Simulation summary

[rev-vdW-DF2] Al-terminated Al3Ti(110) with an adlayer of N atoms, lateral cell area: 1.4 nm² (remark: not checked against measurements; the surface itself rearranges; lies above a mixture of thinner and denser layers in rev-vdW-DF2): E_f per adsorbate at 6.4 nm⁻² (average, referenced to N2(g)) = -1.41 eV, E_f per adsorbate at 8.6 nm⁻² (average, referenced to N2(g)) = -1.50 eV
[HSE06-D3(BJ)//r²SCAN+rVV10] bare amorphous Al2O3, reaction Al* + TiF4(g) → [1 Ti in Al's place, with 1 F adsorbed]* + AlF3(g) at a top Al atom (originally bonded to 3 O), 1.11 nm² cell (remark: not checked against measurements; one patch of a glass that a learned potential made): reaction energy for the conversion step = -0.70 eV
[TASK] H interstitial near the Si(001) interface with Si4O5N2, 0.9 Å from interface 1 into the Si, q = +1: bonded to 1 N, q = -1: bonded to 1 Si (remark: one site in one model; its depth differs with its charge; the same calculation in HSE06 missed its lab check): energy of the +1/-1 charge transition level above the valence-band maximum of silicon = 0.68 eV
[optB88-vdW//rev-vdW-DF2] the reaction CCHCHC(CH)CHC* → CCHCHC(C)CHC* + H* on Ru(0001) (remark: the same calculation in rev-vdW-DF2 missed its lab check): reaction barrier measured from the adsorbed reactant = 0.29 eV
[ωB97M-V/SMD//B3LYP-D4] ZrO2 cluster model Zr(OH)2F-OZr(OH)3 in the intermediate state of its Zr–O bond-breaking reaction with F⁻ in water, 3 further explicit waters, etchant at 1 mol/L, a path on which the metal first binds the new group; at this point: with the bond whole and a new group other than water on the metal: Zr–O(leaving group) Wiberg bond index = 0.41, partial charge on the central Zr from IAO population analysis = 1.77 e, IAO-derived partial atomic charge on the O being displaced = -0.84 e
[HSE06 (partly with r²SCAN force constants) + T-matrix and Boltzmann transport] 4H-SiC, Mg incorporated on the C sublattice, polytype 4H, Mg relaxed away from the quasi-cubic C position, defect charge +2, 2 unpaired electrons, 1×10²⁰ defects per cm³, phonon scattering by carriers excluded, mean over directions (remark: the same calculation in r2SCAN missed its lab check on dopants that give free carriers; the defect's scattering is probably a little low; leaves out scattering by the defect's spin or reorientation; may not be converged in the phonon mesh; from a small supercell, whose images affect the defect strongly): loss of lattice thermal conductivity (LTC) at 300 K = 65 %, increase in inverse thermal conductivity at 300 K = 4.0 m K/kW
[DLPNO-CCSD(T)/CBS//B3LYP-D4 plus ωB97M-V/SMD solvation with no outer waters and a literature proton hydration energy] aqueous-phase deprotonation reaction [Pb(NH2OH)(H2O)5]²⁺ → [Pb(NH2OH)(OH)(H2O)4]⁺ + H⁺, ligand, in any protonation state: hydroxylamine (remark: the same calculation in ωB97M-V/SMD missed its lab check; the method's mean absolute error on like measurements is 4.4 log units): pKa (25 °C) = 7.0
[ωB97M-V//ωB97X-D3(BJ)] electron-impact dissociative attachment of IrF2Cl2 gas forming IrFCl2 and F⁻ (remark: not checked against measurements): thermochemical threshold at 0 K = -0.09 eV
[GGA-PBEsol] (33-61) twin interface in MoP (WC type) (remark: not checked against measurements): separation work = 3.54 J m-2
[r²SCAN] GaN, interstitial F next to Ge incorporated on the Ga sublattice, lowest-energy configuration for each charge state (remark: the pair may not be bound; not checked against measurements): lowest principal elastic dipole moment at charge +2 and E_F = E_v (positive sign: defect expands the lattice) = 11.3 eV, elastic dipole tensor, middle principal component, q = +2, E_F at VBM, positive if the defect expands the lattice = 13.9 eV, P_max(q = +2, E_F = E_VBM), largest eigenvalue of the elastic dipole tensor (positive = expansion) = 19.9 eV
[RPBE//r²SCAN+rVV10] OH-terminated α-cristobalite SiO2(101) (4.9 single silanols/nm²), etch step (*O)2ZrF2 + HF(g) → (*O)ZrF3···*OH (HF adding across the Zr-O back bond; once the site has reacted with 1 HF; Zr in place of the reacting Si atom; the site also has a dative bond to *OH), A = 1.63 nm² per surface cell (remark: r2SCAN+rVV10 missed its lab check on barriers): activation energy from the adsorbed state = 0.11 eV, energy of the TS referenced to the separated reactants = -0.02 eV, activation energy of the reverse reaction = 0.31 eV
[RPBE//r²SCAN+rVV10] slab of Si(110) whose top-layer atoms are each capped with one H, etch step (*Si)(*SiH)2Si(OH) + HF(g) → (*Si)(*SiH)SiF(OH) + *SiH2 (HF breaking the Si-Si chain bond), 1.25 nm² slab model (remark: not checked against measurements): energy of adsorption before reaction (negative = favourable) = -0.22 eV, reaction energy from separated reactants to product = 0.40 eV
[GGA-PBEsol] ZrO2 (polar orthorhombic, No. 29) doped with Ga on 12.5% of cation sites and F on 6.25% of anion sites, zero pressure, single Zr28Ga4O60F4 SQS realization, uniform (no nucleation or domain walls) switching through the tetragonal phase (remark: the same calculation in r2SCAN+rVV10 missed its lab check; real films switch at far lower fields): theoretical intrinsic coercivity from the steepest slope of the polarization-reversal path, forward = 7.6 MV/cm, E_c (intrinsic, max. path slope, backward) = 3.2 MV/cm
[TASK on r²SCAN+rVV10 geometries] 2H-MoTe2 (P63/mmc) substitutionally doped with arsenic to 5.4×10²⁰ cm⁻³ (2.08% of the tellurium sites), bulk layered material, ordered neutral dopants, lattice constants fixed at pristine r2SCAN+rVV10 values, SOC neglected (remark: the same calculation in HSE06 missed its lab check): calculated doping-induced change in the separation of the host-like conduction and valence band edges = -0.106 eV
[B3LYP-D4/C-PCM with 12 explicit outer waters] aqueous [CrF4(OH)(H2O)]²⁻ ion, six-coordinate octahedral, total spin 3/2: average chromium–fluorine bond length = 1.935 Å, mean bond length ⟨Cr–OH⟩ = 1.940 Å, mean Cr–O(aqua) distance = 2.091 Å, number of H-bonds donated by the solute to the outer waters = 3, number of hydrogen bonds donated to the solute by outer-shell water molecules = 9
[PBE0-D4//rev-vdW-DF2] solid Cu(C7H11N2)(C5H12Si) (C7H11N2 has SMILES CC([NH-])=CC1=NCCC1, C5H12Si has SMILES C=C[Si](C)(C)C), crystalline molecular solid, P21/c symmetry, primitive-cell Z = 4 (remark: the same calculation in rev-vdW-DF2 missed its lab check on differences between like compounds): energy of sublimation in the static-lattice approximation = 105.1 kJ/mol, molar sublimation enthalpy Δ_subH_m(298 K) = 100.3 kJ/mol, change in D4 dispersion energy on sublimation (static, gas minus crystal) = 118.7 kJ/mol